[r²SCAN] ordered Ba0.5Ca0.5Ga2O4(110) in Imm2, O-terminated, with GaO beneath: average surface energy = 1.34 J/m^2, filled surface-state position with respect to the VB maximum = 1.21 eV, empty surface state depth below E_C = 0.24 eV, mean direction-averaged surface stress (tensile positive) = 1.4 N/m
[r²SCAN] Zn0.756Pb0.244S in F-43m, random alloy (remark: The cell didn't keep the structure that is given, since its atoms moved up to 1.6 Å from their sites and it was strained by 4%, so its values are those of a distorted form): E_mix = 52.2 meV per atom, regular solution parameter Ω = 0.565 eV per shared site, theoretical density = 4.95 g cm⁻³, unit-cell volume increase over the Vegard value = -3.3 %
[r²SCAN] Mo2SbS2(10-1) in P21/m, Sb-terminated, with S beneath: vacuum work function = 4.74 eV
[r2SCAN+rVV10 with HSE06 band edges] MgZnTeSe in R3m, F on Te's site, in the growth that favours it most: defect formation energy with E_F halfway between the VBM and CBM = 2.55 eV